{"formula": "4H-carborundum", "case": "W_Si, 4H phase, k-type Si position, uncharged defect, 2 unpaired e⁻", "xc": "DFT-r2SCAN", "W displacement from the ideal lattice site [Å]": 0.10}
{"formula": "carbon", "sg": "Fd-3m, #227", "case": "W_C, neutral charge state, spin magnetic moment 2 μ_B", "xc": "DFT-r2SCAN", "W displacement from the ideal lattice site [Å]": 0.00}